DFT results

Task: estimate the HSE06 on r2SCAN+rVV10 geometries result for monoclinic (P21/c) Hf0.5Zr0.5O2 with Al on 6.25% of the cation sites, Gd on 6.25% of the cation sites and compensating vacancies on 3.12% of the O sites (stress-free, one quasi-random Hf14Zr14Al2Gd2O62 cell) (remark: not checked against measurements; a more distorted form of the stress-free monoclinic phase is lower).
Answer: ΔE vs. Pca2_1 -50.3 meV per formula unit

Q: What does HSE06 on r2SCAN geometries give for a Zn atom (bonded to 4 O; 3.50 Å from the defect) at interstitial H (charge -1; as H on metal; nearest metals Zn at 1.7 Å, Zn at 1.7 Å, In at 3.2 Å, In at 3.2 Å and Zn at 3.5 Å) in amorphous In-Ga-Zn oxide (In:Ga:Zn = 2:1:2) (remark: such values missed their lab check; a learned potential made the glass; usually not the lowest form at this charge)?
A: The QCC C_Q for Zn-67 is 21.4 MHz.

Q: What does r2SCAN+rVV10//rev-vdW-DF2 give for the reaction CH3OH* → CH3O* + H* on Mo(110) precovered with 1.1 PhMe per nm² (1.75 nm² cell) (remark: the same calculation in rev-vdW-DF2 missed its lab check on clean surfaces' barriers; the clean surface's cell may differ in width)?
A: The E$_{TS}$(covered) − E$_{TS}$(clean), both relative to the gas phase is 0.10 eV.

Q: What does r2SCAN+rVV10 give for the etch step (*Si)2(*SiBr)SiBr + Cl2(g) → (*Si)2SiBrCl + *SiBrCl (Cl2 breaking the Si-Si dimer bond) on Br-Si(100) surface (2×1, 1 Br on each dimer atom) (1.18 nm² cell)?
A: The dipole change Δμ per cell along the outward surface normal (adsorbed-product state minus starting surface) is 0.02 e Å.

Task: estimate the r2SCAN on HSE06 geometries result for Bi on Ti's site in anatase TiO2 (I41/amd) (charge 0, spin 1/2, about D2d symmetry, nucleus: O with 3 Ti at 1.93 to 1.95 Å, 4.83 Å from the atom with the most spin, mean of 4 alike) (remark: this charge is never the stable one; in a test radical the isotropic part was over 25% off the all-electron value).
Answer: ¹⁷O isotropic hyperfine coupling constant -1.55 MHz and anisotropic part b of the ¹⁷O hyperfine interaction (A∥ = a$_{iso}$ + 2b) -1.30 MHz

Task: estimate the PBEsol on HSE06 geometries result for nitrogen-site oxygen adjacent to gallium-site iron (ON–FeGa) in gallium nitride (charge +1, spin 5/2, about Cs symmetry).
Answer: total spin-up minus spin-down population of the Fe atoms 3.85 electrons, total spin-up minus spin-down population of the Ga atoms 0.16 electrons, total spin-up minus spin-down population of the N atoms 0.86 electrons and total spin-up minus spin-down population of the O atoms 0.13 electrons

Task: estimate the optB88-vdW//rev-vdW-DF2 result for the reaction chd* → cyclo[CH2CHCHCHCHCH]* + H* on Ru(0001) precovered with 1.3 hfac per nm² (1.59 nm² cell, chd: 1,3-cyclohexadiene, hfac: hexafluoroacetylacetonate) (remark: the same calculation in rev-vdW-DF2 missed its lab check on clean surfaces' barriers).
Answer: intrinsic activation energy of the surface step, from the adsorbed reactant 0.08 eV

Task: estimate the r2SCAN+rVV10 result for the reaction O-H* + O-Ta(NtBu)(NEt2)2* → (O)2Ta(NtBu)(NEt2)* + HNEt2 (later ligand exchange; following O-H* + Ta(NtBu)(NEt2)3 → O-Ta(NtBu)(NEt2)2* + HNEt2; the grafted Ta is bonded to two O and one OH of the surface) on hydroxylated m-HfO$_2$(001) (7.6 bridging OH nm⁻²) (1.06 nm² cell) (remark: charges from the smooth valence density).
Answer: q$_{Bader}$(reacting Hf) at the TS 2.61 e, q$_{Bader}$(reacting O) at the TS -1.35 e, q$_{Bader}$(reacting H) at the TS 0.61 e, q$_{Bader}$(reacting Ta) at the TS 2.55 e and q$_{Bader}$(reacting N) at the TS -1.26 e

Q: What does PBEsol ΔSCF on r2SCAN+rVV10 geometries give for a Cl atom (in Cl3Si; bonded to Si, and to Rh of the surface; one of 2 alike) of the adsorbed product of the step SiCl4 → SiCl3* + Cl* on clean (111) surface of rhodium (coverage 1.01 per nm²) (remark: its lab check passed, but had no case like this; the product may have lower forms)?
A: The binding energy of the Cl 2p3/2 photoemission line (zero at the Fermi level, calibrated using one measured line) is 199.04 eV.

Q: What does RPBE at r2SCAN's lattice give for a carbon self-interstitial adjacent to substitutional aluminum (C$_{i}$–Al$_{C}$) in carbon (Fd$\bar{3}$m) (charge -2, Cs symmetry, local vibrational mode: the 2nd highest of 5 found about its light atoms) (remark: the defect has a further local mode, which wasn't calculated)?
A: The harmonic wavenumber is 1598 cm^-1.

Q: What does RPBE//r2SCAN+rVV10 give for the reaction O-WF5* + HCOOH → O-WF4(O2CH)* + HF (co-reactant's ligand exchange; following O-H* + WF6 → O-WF5* + HF; the grafted W is bonded to one O of the surface) on α-cristobalite SiO2(101) with 4.9 single silanols per nm² (1.63 nm² cell) (remark: not checked against measurements)?
A: The initial-state adsorption energy ΔE$_{ads}$ (negative if energetically favourable) is -0.33 eV, the E(separated products) − E(separated reactants) is 0.61 eV, the overall reaction energy at the most favourable site found (isolated reactants → isolated products) is 0.64 eV, the reaction energy ΔE from non-interacting reactants to adsorbed products, desorption not included is 0.30 eV and the ΔE for desorption of the volatile product is 0.30 eV.

Task: estimate the HISS + one-dimensional multiphonon theory with HSE06 coupling result for zirconium-site arsenic (AsZr) in baddeleyite (zirconia) (net spin 1 μB at charge 0 and 0 μB at charge -1) (remark: one charge is never the lowest (negative U); depends on where the coupling is taken; such values missed their lab check badly, and real capture can be far faster).
Answer: electron-capture cross section of the 0 charge state at 300 K, direct multiphonon process 2.1e-24 cm²

Q: What does transition-state theory on r2SCAN+rVV10 give for the reaction Si-O + H2 → Si-H + H-O of one molecule with one Si-O bond in borosilicate glass with four B to 15 Si (modelled as Si30B8O72) (at one 1.62 Å bond picked for a low transition state, with the attacked Si bonded to 4 O, and the leaving O to 1 B and 1 Si at an angle of 136° to the bond) (remark: not checked against measurements; the glass is a bond-switching model; no tunnelling or back reaction)?
A: The common logarithm of the preexponential factor A in s⁻¹ (T = 900 °C, zero-point contribution included) is 8.9.

Task: estimate the LAK on r2SCAN geometries result for an O atom (neighbours Ga at 1.83 Å (which has 4 O), Ga at 1.83 Å (2 O), Zn at 2.00 Å (4 O); 2.89 Å from the defect) at an O vacancy holding one H (charge 0; as H on metal; the missing O was bonded to 1 Ga and 2 Zn; nearest metals Zn at 1.6 Å, Zn at 1.8 Å, Ga at 2.2 Å, Zn at 3.3 Å and Ga at 3.3 Å) in low-density a-InGaZnO$_4$ model with ρ = 5.53 g·cm⁻³ (remark: a learned potential made the glass; this form is never the stable one in HSE06).
Answer: s-projected atomic spin population (PAW sphere) 0.005 electrons and p contribution to the atom's net spin in its projector augmented-wave (PAW) sphere 0.075 electrons

Q: What does harmonic transition-state theory on RPBE//rev-vdW-DF2 give for the reaction Ir(hfac)(CO)2* → Ir(hfac)(CO)* + CO* on Ir(111) precovered with 5.6 NH per nm² (1.61 nm² cell, hfac: hexafluoroacetylacetonate) (remark: the layer rearranges into a lower form than its reference; the layer has a lower arrangement that the search missed; the barrier may be too high, as the path starts above the reactants' lowest state; counts from the reactant's rearranged layer; the top may be too high, as its layer is in a higher form than the reactant's; the search may have missed a lower arrangement of the layer; may be too fast, as any rise to the separated fragments isn't counted)?
A: The log10(k$_f$/s⁻¹) at 200 °C is 4.9, the log10(k$_f$/s⁻¹) at 300 °C is 6.3 and the log10(k$_f$/s⁻¹) at 400 °C is 7.4.

Q: What does harmonic transition-state theory on RPBE//rev-vdW-DF2 give for decomposition of adsorbed SiFCH$_3$ to adsorbed CH$_3$ and adsorbed SiF on the Pt(111) surface?
A: The log10(k$_f$/s⁻¹) at 200 °C is 4.4, the log10(k$_f$/s⁻¹) at 300 °C is 5.7, the log10(k$_f$/s⁻¹) at 400 °C is 6.7 and the log₁₀(k_−1/s⁻¹), reverse step, per site with θ = 1 for each reacting adsorbate, T = 300 °C is 4.8.

Task: estimate the HSE06 on r2SCAN geometries result for a Ga atom (bonded to 4 O; 3.38 Å from the defect) at an O vacancy holding one H (charge -1; as H on metal; the missing O was bonded to 3 Ga; nearest metals Ga at 1.6 Å, Ga at 1.7 Å, Ga at 2.1 Å, Ga at 3.4 Å and Ga at 3.5 Å) in amorphous In-Ga-Zn oxide (In:Ga:Zn = 1:4:1) (remark: such values missed their lab check; a learned potential made the glass; metals trap two of the electrons, and in HSE06 such forms are almost never as stable as charge +1).
Answer: C_Q(⁷¹Ga) -16.9 MHz

Q: What does PBE0-D3(BJ) on r2SCAN+rVV10 geometries give for the reaction Nb-O + HCl → Nb-Cl + H-O of one molecule with one Nb-O bond in amorphous-phase Nb$_2$O$_5$ (at one 2.09 Å bond picked for a low transition state, with the attacked Nb bonded to 5 O, and the leaving O to 2 Nb at an angle of 127° to the bond) (remark: the same calculation in r2SCAN+rVV10 missed its lab check on reaction energies; a learned potential made the glass; other bonds change too; the search is unsure in glasses with a metal; the molecule falls apart with no barrier; the attacked bond doesn't fully break)?
A: The E(product) − E(empty glass) − E(free molecule) is -1.06 eV.

Q: What does DFT-r2SCAN give for Ge on Si's site next to a vacancy of C in 4H-SiC (P63mc) (on the hexagonal site of Si and the quasi-cubic site of C, net spin 1 μB at charge -1 and 0 μB at charge -2) (remark: such barriers missed their lab check, and real ones can be far lower)?
A: The electron capture barrier E$_b$ (classical, CCD, initial charge state q = -1) is 0.07 eV, the Marcus electron-capture barrier, q = -1 is 0.06 eV and the Marcus barrier for hole capture in charge state -2 is 1.24 eV.

Q: What does RPBE ΔSCF on r2SCAN+rVV10 geometries give for a Xe atom (no bond to the surface) of reacted XeF2 (split into Xe (with no bond to the surface) and 2 × F (on Ta)) on clean (110) surface of tantalum (coverage 0.81 per nm²) (remark: its lab check passed, but had no case like this; other products may be lower)?
A: The binding energy of the Xe 3d5/2 photoemission line (zero at the Fermi level, calibrated using one measured line) is 670.41 eV.

Task: estimate the DFT-r2SCAN result for an added Mo atom in Pd2Si (P-62m) (having taken the site of one Pd, which it pushed off).
Answer: Bader charge on Mo 0.61 e, magnetic moment on the Mo atom 0 μ_B, V$_{rel}$ 20.1 Å³, minimum Mo-Si distance 2.43 Å and minimum Mo-Pd distance 2.47 Å

Q: What does DFT-PBEsol give for the band of the rock of CH3 bonded to Si (mixed with the antisymmetric Si-C stretch of CH3 bonded to Si; the 2nd highest in wavenumber of 3 such; 2 modes per cell) at the reacting site after the step O-H* + SiMe3(NMe2) → O-SiMe3* + HNMe2 on hydroxylated α-Al$_2$O$_3$(1$\bar{1}$02) surface with 4.1 terminal and 4.1 bridging OH groups per nm² (1.2 nm² cell) (remark: not checked against measurements; the product may have lower forms; rough, from few k-points)?
A: The in-plane infrared intensity I$_x$ + I$_y$ per cell is 88 km/mol.

Task: estimate the B2GP-PLYP-D3(BJ)//ωB97X-D3(BJ) result for the gas-phase dissociative electron attachment e⁻ + Hf(NHMe)(NMe2)3 → Hf(NMe2)3 + NHMe⁻ (remark: not checked against measurements).
Answer: minimum energy thermochemically required for the reaction at 0 K 3.99 eV

Q: What does HSE06 on r2SCAN geometries give for an O atom (bonded to 1 In, 1 Ga and 1 Zn; 2.98 Å from the defect) at interstitial H (charge -1; as a hydroxyl; nearest metals Ga at 2.3 Å, Ga at 2.4 Å, In at 2.8 Å, In at 2.8 Å and Zn at 2.9 Å) in a-In–Ga–Zn–O with cation ratio In:Ga:Zn = 1:1:2 (remark: such values missed their lab check; a learned potential made the glass; it may ionize in a larger cell; metals trap two of the electrons, and in HSE06 such forms are almost never as stable as charge +1; includes a lasting rearrangement of the glass; the sign means little, as η is near 1)?
A: The nuclear quadrupole coupling constant C_Q of ¹⁷O is 4.74 MHz.

Q: What does DFT-HSE06 give for hafnium-site tantalum adjacent to zirconium-site aluminum (TaHf–AlZr) in HZO (Pc) (polar orthorhombic phase, Hf and Zr in alternate (001) planes, charge -1, spin 1/2, about C1 symmetry, nucleus: Hf with 7 O at 2.04 to 2.25 Å, 3.49 Å from the atom with the most spin) (remark: hardly checked against measurements for such a metal; the isotropic part lacks core polarization)?
A: The ¹⁷⁷Hf isotropic hyperfine parameter a$_{iso}$ is 17.7 MHz and the ¹⁷⁷Hf anisotropic hyperfine parameter b (A∥ = a + 2b) is 0.46 MHz.

Task: estimate the DFT-HSE06 result for silicon-site phosphorus adjacent to oxygen-site nitrogen (PSi–NO) in zircon-type ZrSiO$_4$ (charge +1, spin 1/2, about Cs symmetry, nucleus: Zr with 7 O at 2.12 to 2.42 Å and 1 N at 2.33 Å, 2.33 Å from the atom with the most spin) (remark: the isotropic part is numerically unsure by about 3 MHz; the isotropic part lacks core polarization).
Answer: zirconium-91 principal hyperfine coupling (smallest in magnitude) 7.39 MHz, zirconium-91 principal hyperfine coupling (intermediate in magnitude) 7.81 MHz and largest-magnitude principal value of the ⁹¹Zr hyperfine tensor 8.96 MHz

Q: What does r2SCAN+rVV10 give for a C atom (in C5HF6O2; bonded to O and 2 C; one of 2 alike) of reacted hexafluoroacetylacetone (enol) (split into C5HF6O2 (on In) and H (on O)) on fluorinated bixbyite In$_2$O$_3$(111) surface (3.4 bridging F/nm²) (coverage 0.56 per nm²) (remark: other products may be lower)?
A: The d(C–O) is 1.26 Å, the d$_{min}$(C–C) is 1.39 Å, the longest C–C bond length is 1.53 Å and the vertical offset Δz from the highest non-H atom of the pre-adsorption surface is 1.2 Å.

Q: What does PBE0-D3(BJ)/SMD//B3LYP-D4 give for the breaking of the In-N bond in a cluster model of InN, In(OH)$_2$(H$_2$O)-NHIn(OH)$_2$(H$_2$O), by HF with H$_3$O⁺ participation in the aqueous phase (3 further explicit waters, etchant at 1 mol/L, its parts already together, a path on which the metal first binds the new group) (remark: this method missed its lab check; the metal has fewer neighbors than in many solids, so may react far more easily than its film; the metal may hold too few waters; ωB97M-V's barriers on metals are below measured ones; forms with a further bridge, which can be much lower, were left out)?
A: The log10(k$_{Eyring}$/s⁻¹) per bond at 25 °C with 1 mol/L pre-associated etchant is 1.3.

Q: What does DFT-HSE06 give for tin-site niobium adjacent to tin-site indium (NbSn–InSn) in rutile tin dioxide (P4$_2$/mnm) (charge +1, spin 1/2, about Cs symmetry, nucleus: Sn with 6 O at 1.99 to 2.16 Å, 2.16 Å from the atom with the most spin) (remark: the isotropic part lacks core polarization)?
A: The A(¹¹⁹Sn) principal value (smallest in magnitude) is 107 MHz, the intermediate-magnitude principal value of the ¹¹⁹Sn hyperfine tensor is 111 MHz and the tin-119 hyperfine tensor eigenvalue with the largest absolute value is 122 MHz.

Task: estimate the DFT-PBEsol result for a rocksalt MgO/BeO (001) superlattice (2 and 1 cation planes in turn, stress-free, space group Cm) (remark: not checked against measurements; the rock-salt cell is probably only metastable; functionals give different forms of the rock-salt cell).
Answer: lowest Γ-point optical phonon frequency (24-atom cell, no LO-TO splitting) 86 cm^-1 and highest zone-centre optical phonon frequency in the 24-atom cell without LO-TO splitting 948 cm^-1

Q: What does r2SCAN+rVV10 give for polar orthorhombic (Pca21) HfO2 with Sc on 6.25% of the cation sites and compensating vacancies on 1.56% of the O sites ((111) film at +2% biaxial strain, one quasi-random Hf30Sc2O63 cell, uniform polarization reversal with oxygen crossing the cation planes, through Pbcm)?
A: The mean anion shift relative to the cation sublattice is 0.747 Å and the average dynamical charge per anion along the switching path is -2.03 e.

Q: What does r2SCAN + one-dimensional multiphonon theory with HSE06 coupling give for Sc on Si's site in Si2N2O (Cmc21) (net spin 1 μB at charge 0 and 0 μB at charge -1) (remark: from an extrapolated curve; near or past the s-wave limit, so it only shows fast capture; such values missed their lab check badly, and real capture can be far faster)?
A: The direct non-radiative multiphonon capture cross-section for holes at 300 K, defect initially in charge state -1 is 8.6e-13 cm².